Simulation summary

Compound  Symmetry  System  Theory  Result
rhenium ditelluride  P-3m1  -  DFT-PBE  magnetization M 0.35 μB per atom
V2Hf3N5  R-3m  ε_[0001] = +1%, uniaxial  DFT-PBE  cell parameter a 3.134 Å; c 37.47 Å; crystal density 11.06 g/cm3; average nearest-neighbour interatomic distance 2.182 Å; distance from vanadium to the closest atom in its first coordination shell 2.074 Å; largest V–ligand distance in the first coordination shell 2.206 Å